Ag2O in R-3m, +1.2% biaxial strain in the (0001) plane by r2SCAN -> D(E) averaged from about 0.2 eV below to about 0.2 eV above EF 0.640 states/eV per atom, strain energy 0.731 meV per atom, mean in-plane normal stress in the tension-positive convention 0.857 GPa
Cl6 Nb1 V1 in Fm-3m by PBEsol -> D(E) averaged from about 0.2 eV below to about 0.2 eV above EF 0.567 states/eV per atom, spin polarisation near the Fermi level -36.17 %, largest local magnetic moment (spin contribution) 1.971 Bohr magnetons
Al1 I1 Y1 in P-3m1 by HSE06+D3(BJ) -> D(E) averaged from about 0.2 eV below to about 0.2 eV above EF 0.258 states/eV per atom
Ag1 Cu4 Pt2 in R3m by r2SCAN -> D(E) averaged from about 0.2 eV below to about 0.2 eV above EF 0.326 states/eV per atom
Y3Ge7 in Cmmm by PBEsol -> D(E) averaged from about 0.2 eV below to about 0.2 eV above EF 0.366 states/eV per atom
γ-MoC by r2SCAN+rVV10 -> D(E) averaged from about 0.2 eV below to about 0.2 eV above EF 0.196 states/eV per atom, mean Fermi speed 5.824 10⁵ m/s
C1 Rh1 Y1 in P42/mmc, at the lattice parameters of YCoC by r2SCAN+rVV10 -> D(E) averaged from about 0.2 eV below to about 0.2 eV above EF 0.442 states/eV per atom
1T-VS2 in P-3m1, -0.5% (10-10) biaxial strain by SCAN+rVV10 -> D(E) averaged from about 0.2 eV below to about 0.2 eV above EF 0.714 states/eV per atom, mean Fermi speed 3.194 10⁵ m/s